LAK on r2SCAN geometries predicts that a Ga atom (bonded to 4 O; 3.69 Å from the defect) at an O vacancy (charge +2; the missing O was bonded to 3 Ga; nearest metals Ga at 1.8 Å, Ga at 2.1 Å, Ga at 2.3 Å, In at 2.8 Å and Ga at 3.3 Å) in In-Ga-Zn oxide (amorphous, 1:4:1 metal atomic ratio) (remark: such values missed their lab check; a learned potential made the glass; includes a lasting rearrangement of the glass; the sign means little, as η is near 1) has a ⁷¹Ga quadrupolar coupling constant C_Q of 11.2 MHz.

transition-state theory on rev-vdW-DF2//r2SCAN+rVV10 gives the reaction O-H* + MoOCl4 → O-MoOCl3* + HCl (first ligand exchange) on SiO2(101) surface (α-cristobalite) bearing 4.9 OH/nm² as single silanols (1.63 nm² cell) (remark: r2SCAN+rVV10 missed its lab check on barriers; the products lie above the transition state) a log10(k/s⁻¹) from the adsorbed state at 300 °C of 9.4 and a log10(k/s⁻¹) from the adsorbed state at 400 °C of 9.9.

r²SCAN gives the Pt adatom on Al-terminated fluorite PtAl2(111) (ideal cut, lowest-energy termination) (remark: this method missed its lab check on pure metals' adatoms; a lower form of the defect may exist) a barrier height for migration of 1.71 eV and an effective diffusion barrier, formation energy plus migration barrier, stoichiometric crystal at 300 °C of 2.94 eV.

r2SCAN+rVV10 gives the reaction [C5HF6O2]* + Hf(NMe2)4 → NMe2* + [C5HF6O2]Hf(NMe2)3* (Hf(NMe2)4 = tetrakis(dimethylamido)hafnium) at a full inhibitor layer of hexafluoroacetylacetone (enol) (bound by Hhfac → C5HO2F6* + ½ H2; 2.5 per nm²) on bare (0001) face of ruthenium (1.57 nm² cell) (remark: not checked against measurements; from a constrained structure, not a true saddle) a saddle-point energy relative to the isolated reactants of 2.15 eV and a barrier height measured from the adsorbed state of 3.02 eV.

r2SCAN on HSE06 geometries predicts that a Nb interstitial (Nb_i) in c-Si (charge +1, spin 1, about C3v symmetry, nucleus: Nb with 10 Si at 2.44 to 2.81 Å, part of the defect and with the most spin) (remark: transition-metal guests' couplings missed their lab check; sensitive to the k-mesh; the orbital term is left out, and may be large; in a test radical the isotropic part was over 25% off the all-electron value) has an anisotropic hyperfine constant b of ⁹³Nb (A∥ = a + 2b) of -13.0 MHz.

a collision-limit estimate on r2SCAN-D4//PBE0-D3(BJ) predicts that the gas-phase reaction CrCp2 → CrCp + Cp (remark: not checked against measurements; a ground state's spin is unsure) has an upper bound on log10(k∞/s⁻¹) at 200 °C of -22.7, an upper bound on log10(k∞/s⁻¹) at 300 °C of -15.2 and an upper bound on log10(k∞/s⁻¹) at 400 °C of -9.9.

transition-state theory on HSE06-D3(BJ)//r2SCAN+rVV10 predicts that the reaction N-H* + Ru(EtCp)2 → N-Ru(EtCp)* + EtCpH (Ru(EtCp)2 = bis(ethylcyclopentadienyl)ruthenium) at a full inhibitor layer of HCOOH (bound by HCOOH + NH2* → CHO2* + NH3; 4.3 per nm²) on a-Si3N4 surface bearing 4.3 NH2 groups and 4.3 NH groups per nm² (1.16 nm² cell, gas at 10 Pa) (remark: not checked against measurements; its edge-sharing tetrahedra may be unusually reactive; one patch of a glass that a learned potential made; the slab has a lower form; with estimated vibrations) has a log10 of the net turnover frequency in s⁻¹ at 150 °C, neglecting competing reactions of -25.6, a log10 of the net turnover frequency in s⁻¹ at 250 °C, neglecting competing reactions of -21.0 and a log10 of the net turnover frequency in s⁻¹ at 350 °C, neglecting competing reactions of -17.9.

rev-vdW-DF2//r2SCAN+rVV10 gives adsorbed N2 on clean anatase-TiO2(101) (coverage 0.86 per nm², intact) an energy of adsorption, negative when adsorption is favorable of -0.27 eV.

scalar-relativistic ωB97M-V gives a single gas-phase pair of neutral Tc and Bi atoms (lowest electronic state found, relative to the separate atoms) (remark: not checked against measurements; lacks spin-orbit coupling, which matters here) an interatomic potential energy U(r) at r = 1.2 Å of 133.8 eV, an interatomic potential energy U(r) at r = 1.3 Å of 89.24 eV, an interatomic potential energy U(r) at r = 1.4 Å of 59.47 eV, an interatomic potential energy U(r) at r = 1.5 Å of 39.57 eV, an interatomic potential energy U(r) at r = 1.6 Å of 25.80 eV and an interatomic potential energy U(r) at r = 1.8 Å of 9.772 eV.

r²SCAN predicts that RuO2 in P4_2/mnm (remark: run without spin, though r2SCAN would give the crystal moments) has a cell length a of 4.482 Å and a lattice parameter c of 3.110 Å. As measured, RuO2 (P42/mnm) has a = 4.51, c = 3.11 Å (tetragonal).

ωB97M-V//ωB97X-D3(BJ) predicts that gaseous Rh(PMe3) (name: (trimethylphosphine)rhodium) (remark: more diffuse functions might bind the anion more; the ion is at best metastable) has a Rh 4d weight in the excess-electron MO of the relaxed anion of 98 % and an RMS radius of the excess-electron orbital in the relaxed anion of 1.1 Å.

transition-state theory with Eckart tunneling on ωB97M-V//ωB97X-D3(BJ) gives the gas-phase protolysis Al(CH3)3 + CH3OH → Al(CH3O)(CH3)2 + CH4 (remark: this method missed its lab check on rates; overstated, as the saddle lies below the reactants) a log10(k_∞/cm³ molecule⁻¹ s⁻¹) at 100 °C of -11.8, a log10(k_∞/cm³ molecule⁻¹ s⁻¹) at 200 °C of -12.2, a log10(k_∞/cm³ molecule⁻¹ s⁻¹) at 300 °C of -12.4 and a log10(k_∞/cm³ molecule⁻¹ s⁻¹) at 400 °C of -12.5.

scalar-relativistic LDA gives a single gas-phase pair of neutral Kr and Os atoms (lowest electronic state found, spin-unrestricted) (remark: unlike r2SCAN's) a N↑ − N↓ at 0.35 Å separation of 0.00 and a N↑ − N↓ at 2.2 Å separation of 2.

r2SCAN+rVV10 gives a shorted capacitor of tetragonal (P4mm) BaTiO3 (001) between Fe(001) electrodes (17 cation planes thick, ending in TiO2, bcc Fe strained to fit the film, abrupt single-domain model) (remark: not checked against measurements) an out-of-plane strain at the film center relative to bulk with the same in-plane lattice parameters of -0.4 % and an average out-of-plane polar cation–anion displacement in the bulk of 0.14 Å.

HSE06 gives a carbon divacancy (Vac_C–Vac_C) in 3C-SiC in F-43m (in its lowest form at each charge) (remark: not checked against measurements) a relaxation volume in charge state +1 with the Fermi level at the valence band maximum of -3.2 Å^3, a relaxation volume of the defect with charge +1, electron chemical potential at the CBM of -3.6 Å^3, a (dE_f/dε_∥)_min over orientations, (001) biaxial strain, tension positive, q = +1, E_F = E_VBM of 34 meV/%, a largest (most positive) strain derivative of the formation energy among defect orientations, (001) biaxial tension, charge state +1, Fermi level at the valence band maximum of 75 meV/%, a strain sensitivity of the defect formation energy under [110] uniaxial tensile stress, signed minimum over orientations (q = +1, Fermi level at VBM) of -94 meV/% and an upper limit over orientations of the formation energy vs. tensile strain slope, uniaxial stress along [110], charge +1, Fermi energy at the valence band edge of 173 meV/%.

LAK on r2SCAN geometries gives an O atom (neighbours Ga at 1.79 Å (which has 3 O), In at 2.08 Å (6 O), Zn at 2.30 Å (5 O); 3.08 Å from the defect) at an O vacancy (charge +1; the missing O was bonded to 2 In, 1 Ga and 1 Zn; nearest metals Ga at 1.6 Å, Zn at 2.0 Å, In at 2.1 Å, In at 2.5 Å and Zn at 3.3 Å) in amorphous InGaZnO4 generated with a cooling rate of 3 K/ps (remark: a learned potential made the glass; this form is never the stable one in HSE06) a s-channel spin population in the atom's projector augmented-wave sphere of 0.002 electrons and a l = 1 projected spin population in the atom's PAW augmentation sphere of 0.072 electrons.

r2SCAN+rVV10//rev-vdW-DF2 predicts that the reaction SiHCH3* → SiCH3* + H* on Mo(110) (remark: the same calculation in rev-vdW-DF2 missed its lab check; the saddle is mainly another motion than the bond's breaking) has an activation energy from the adsorbed reactant of 0.27 eV.

r2SCAN molecular dynamics gives one impact of a neutral 14.3 eV Xe atom on bare Pt(111) (incident at 45° from the normal, on a line that passes 0.44 Å from Pt at the top and 1.89 Å from Pt at the top, slab at 0 K, depths below the host's highest atom, negative above it) (remark: one trajectory, not a mean) a projectile d_NN (t = 1.3 fs) of 4.42 Å, a projectile d_NN (t = 16.5 fs) of 3.83 Å, a projectile d_NN (t = 30.6 fs) of 3.31 Å, a projectile d_NN (t = 44.8 fs) of 2.84 Å, a projectile d_NN (t = 59.1 fs) of 2.48 Å and a projectile d_NN (t = 74 fs) of 2.31 Å.

transition-state theory on rev-vdW-DF2//r2SCAN+rVV10 gives the reaction O-H* + Ru(EtCp)(NC4H4) → O-Ru(NC4H4)* + EtCpH (Ru(EtCp)(NC4H4) = (ethylcyclopentadienyl)(pyrrolyl)ruthenium) on amorphous Al2O3 with 7.2 OH per 100 Å² of surface (1.11 nm² cell, gas at 10 Pa) (remark: this method missed its lab check on sticking probabilities; a lower path may exist; an upper limit; one patch of a glass that a learned potential made; the slab has a lower form; with estimated vibrations) a log10 of the net turnover frequency in s⁻¹ at 150 °C, neglecting competing reactions of -20.7, a log10 of the net turnover frequency in s⁻¹ at 250 °C, neglecting competing reactions of -13.5, a log10 of the net turnover frequency in s⁻¹ at 350 °C, neglecting competing reactions of -9.6 and a log10 of the net turnover frequency in s⁻¹ at 450 °C, neglecting competing reactions of -8.0.

r2SCAN+rVV10 + harmonic transition-state theory on rescaled r2SCAN geometries and vibrations predicts that S hopping between interstitial positions in Al3Sc in Pm-3m (under 1 bar each of H2S and H2, as if the solution stayed dilute and no compound formed) (remark: not checked against measurements) has a common logarithm of the permeability coefficient in atoms per metre per second at 100 °C of -20.7, a common logarithm of the permeability coefficient in atoms per metre per second at 400 °C of -2.6 and a common logarithm of the permeability coefficient in atoms per metre per second at 800 °C of 5.9.

LDA on r2SCAN+rVV10 geometries gives substitutional Hf on the Nb site at the 180° (11-20) domain wall of LiNbO3 (R3c) (the Y wall, charge -1, defect at (0, 0, 0) of the non-polar parent's rhombohedral cell, one defect per 82 Å² of wall) (remark: not checked against measurements; uncorrected for its images' field, which can attract the wall) an E_b (wall step through the defect, easier direction) of 0.137 eV, a migration barrier for the domain-wall step through the defect, harder direction of 0.138 eV, an overall energy barrier for the domain wall to pass the defect, easier direction of 0.201 eV and a maximum cumulative energy rise as the domain wall passes the defect, harder direction of 0.204 eV.

r2SCAN-D4/SMD//B3LYP-D4 predicts that the reaction of the HF2⁻ anion with Ge(OH)F2–OGe(OH)3 (model compound for GeO2) that cleaves the Ge–O linkage in water (3 further explicit waters, etchant at 1 mol/L, associative path) (remark: this method missed its lab check) has a free energy of the pre-reaction complex with respect to the isolated reactants at 25 °C of -9.4 kJ/mol, a first transition-state free energy with respect to infinitely separated reactants (germanium–fluorine bond formation and hydrogen transfer, 25 °C) of 0.8 kJ/mol, a ΔG for forming the first intermediate, an adduct, from the separate reactants at 25 °C of -50.3 kJ/mol, a ΔG(separated reactants → TS2) for Ge–F bond formation with transfer of H at 25 °C of -32.9 kJ/mol, a G_rel of intermediate 2 (adduct, 25 °C, reference: reactants at infinite separation) of -69.8 kJ/mol and a G(TS3, H transfer) − G(isolated reactants) at 25 °C of -58.2 kJ/mol.

r²SCAN predicts that an Ir interstitial (Ir_i) in monoclinic HfO2 (charge +3, atom: Hf with 7 O at 2.03 to 2.29 Å and 1 Ir at 2.60 Å, 2.6 Å from the defect) has a ground-state Bader charge of Hf of 2.57 e and a Δq_Bader(Hf) relative to the pristine bulk of -0.08 e.

r2SCAN+rVV10 predicts that one He atom in organosilicate glass (SiCOH) in porous form (methyl:Si = 2:3, cell formula Si27C18O45H54) (at one cell's bottleneck, centred 2.62 Å from the nearest atom of the undisturbed glass, closest contact He to H 2.72 Å, at the transition state) (remark: the glass is a bond-switching model) has a rigid-host harmonic ω_max of the guest of 130 cm^-1 and a guest harm. vib. freq. (2nd highest, glass fixed) of 80 cm^-1.

r2SCAN+rVV10 gives a free-standing (011) slab of polar orthorhombic (Pca21) ZrO2 with 4 cation layers (polar axis c, with 1 × (F⁻ added on the positive face and O replaced by F on the negative face) per 38 Å² cell) (remark: not checked against measurements) a tensile (+) or compressive (−) surface stress along the cell's 5.27 Å axis of -0.66 N/m, a τ_⊥ (surface stress normal to the 5.27 Å cell edge, tension positive) of 3.30 N/m and a surface shear stress magnitude along the 5.27 Å cell vector of 0.05 N/m.

non-spin-polarized r2SCAN+rVV10//rev-vdW-DF2 gives the formation of NH2* and CH* from CHNH2* on Al3Ta(110) (remark: the same calculation in rev-vdW-DF2 missed its lab check; these minima needn't be the lowest) a forward barrier height from the neighboring reactant-side minimum to the saddle point of 0.727 eV and a reverse barrier from the local minimum just after the transition state of 1.788 eV.

HSE06 predicts that hydrogen interstitial defect in a-Ga-Zn-O, Ga/Zn = 1/5 (mean over 5 sites with 1 Ga + 2 Zn around the hydroxyl's O, Fermi level at the conduction band minimum, against ½H2) (remark: a learned potential made the glass; not checked against measurements) has a charged-state formation energy (q = +1) of -0.21 eV.

harmonic transition-state theory on r2SCAN+rVV10//rev-vdW-DF2 predicts that the reaction Al(CH3)2Cl* → Al(CH3)Cl* + CH3* on Al/Ni-terminated NiAl(110) (remark: the same calculation in rev-vdW-DF2 missed its lab check on barriers) has a log10 k_fwd (s⁻¹) at 200 °C of 9.8, a log10 k_fwd (s⁻¹) at 300 °C of 10.3, a log10 k_fwd (s⁻¹) at 400 °C of 10.6, a log10 k_b (s⁻¹ per site, unit coverages) at 300 °C of 8.9 and a log10 of the reactive sticking coefficient at 300 °C of 0.0.

r2SCAN+rVV10 gives the reaction Mo(cht)(CO)3 → Mo(cht)(CO)2* + CO* (Mo(cht)(CO)3 = tricarbonyl(cycloheptatriene)molybdenum) at a full inhibitor layer of butanethiol (bound by BuSH → C4H9S* + ½ H2; 5.6 per nm²) on clean TiN(100) (1.78 nm² cell) (remark: not checked against measurements; from a constrained structure, not a true saddle; its electronic state is in doubt; the reference layer relaxed to a lower form) a saddle-point energy relative to the isolated reactants of 6.53 eV, a barrier height measured from the adsorbed state of 6.98 eV and an E_TS(inhibited) − E_TS(uninhibited), each at its best site of 7.59 eV.

dielectric-dependent range-separated hybrid r2SCAN gives S-site Te in free-standing 2H-WS2 single layer an equilibrium charge state at midgap of 0.00 e and an exclusively stable charge state of 0.00 e.

r2SCAN+rVV10 gives a pseudomorphic Cu overlayer on fcc Co(111) (2 monolayers) a WF of 4.97 eV, a nearest-neighbour distance between first-layer atoms and substrate Co atoms of 2.53 Å, a q_Bader per atom (first layer) of -0.01 e, a surface-layer spin moment per atom, magnitude, from Hirshfeld analysis of 0.01 Bohr magnetons and an ε_d − E_F (top layer) of -2.66 eV.

RPBE + defect scattering theory predicts that a Sn substitutional (Sn_Ag) in Ag in Fm-3m has a specific residual resistivity (dilute limit) of 4.42 μΩ cm per at.%.